formula & space group & case & functional & remark & site spin magnetisation (Voronoi-cell integration) [electrons] \\
\hline
ZrHfO$_4$ & Pc, no. 7 & Y$_{\mathrm{Zr}}$–Al$_{\mathrm{Hf}}$, polar orthorhombic phase, Hf and Zr in alternate (001) planes, charge -1, spin 1/2, about C1 symmetry, nucleus: Hf with 7 O at 2.03 to 2.28 Å, 4.63 Å from the atom with the most spin & DD-PBE0 on HSE06 geometries & this charge is never the stable one & 0.001 \\